Simulation summary

- Al2O3(100) [C2/m]/SiGe(110) [F-43m] heterojunction, coincidence cell 2: r2SCAN+rVV10 with HSE06 band edges hole barrier from Al2O3 into SiGe -3.02 eV, electron barrier from SiGe into Al2O3 2.61 eV